Task: estimate the PBEsol result for AlB$_3$As$_4$ [Cm, #8].
Answer: ΔH$_f$ 0.0 eV per atom

Task: estimate the r2SCAN+D3(BJ) result for ZrTe$_2$S [P2$_1$/m, #11].
Answer: ΔH$_f$ -1.0 eV per atom

Q: What does AM05 give for Al$_3$Rh$_3$NiPd$_2$Zn$_3$ [Imm2, #44] (remark: doubtful: it includes the strain energy of another functional's geometry)?
A: The ΔH$_f$ is -0.7 eV per atom.

Task: estimate the LDA result for SnSi$_4$Ge$_5$ [R3m, #160].
Answer: ΔH$_f$ 0.1 eV per atom

Q: What does r2SCAN+SOC give for Ba3SrHf2S8 [C2]?
A: The ΔH$_f$ is -2.2 eV per atom.

Task: estimate the LDA result for the Ba-Mg compound Ba$_2$Mg [I4/mmm, #139] (remark: doubtful: it relaxed to a cell whose proportions differ from the given one's by over 8%).
Answer: ΔH$_f$ -0.1 eV per atom

Task: estimate the PET-MAD-S 1.6 (machine-learned potential) result for the W-Al compound W$_3$Al$_2$ [P4/mbm, #127].
Answer: ΔH$_f$ 0.2 eV per atom

Q: What does HSE06 give for the Ta-Cr compound Ta$_4$Cr [I4/m, #87]?
A: The ΔH$_f$ is 0.2 eV per atom.